Calculated properties

According to transition-state theory on HSE06-D3(BJ)//r2SCAN+rVV10 with a CCSD(T) cluster correction, the reaction O-VCl3* + H2O + H2O → O-VCl2(OH)* + HCl + H2O (co-reactant's ligand exchange; following O-H* + VCl4 → O-VCl3* + HCl; the grafted V is bonded to one O and one OH of the surface) on SiO₂(101) surface (α-cristobalite) bearing 4.9 OH/nm² as single silanols (1.63 nm² supercell) (remark: r2SCAN+rVV10 missed its lab check on barriers; the products lie above the transition state) has a lg(k/s⁻¹), adsorbed state → TS, at 100 °C of 0.1, a lg(k/s⁻¹), adsorbed state → TS, at 200 °C of 2.6, a lg(k/s⁻¹), adsorbed state → TS, at 300 °C of 4.3 and a lg(k/s⁻¹), adsorbed state → TS, at 400 °C of 5.4.